DFT results

O dangling bond (backed by three Hf) with added H near the interface of amorphous HfO2 on monolayer MoS2, 1.5 Å deep in a-HfO$_2$, measured from interface 2 by HSE06+D3(BJ) (remark: one site in one model; shallow levels aren't counted; a lower structure may be missing) → stable net charge for a Fermi energy anywhere between the band edges of the MoS$_2$ monolayer 0.00 e